Computed values

formula; space group; theory; result
orthorhombic BeCl4Tl2; Pnma, No. 62; r²SCAN+rVV10; "calculated density 5.21 g/cm3; ΔE vs. competing phases -13 meV/atom; cohesive energy Ec 3.46 eV/atom"
hexagonal CaKP2Pt2; P-6m2, No. 187; DFT (PBE); net spin moment 0.00 μB per atom